DFT results

We ran r²SCAN on an In atom (bonded to 6 O; 3.02 Å from the defect) at interstitial H (charge -1; as a hydroxyl; nearest metals Zn at 2.3 Å, In at 2.6 Å, Zn at 2.9 Å, In at 2.9 Å and Ga at 2.9 Å) in low-density amorphous InGaZnO₄ (5.53 g/cm³) (remark: such values missed their lab check, which had only other elements; a learned potential made the glass; metals trap two of the electrons, and in HSE06 such forms are almost never as stable as charge +1) and found that its quadrupole coupling C_Q of ¹¹⁵In is -252 MHz and its field-gradient asymmetry η is 0.49.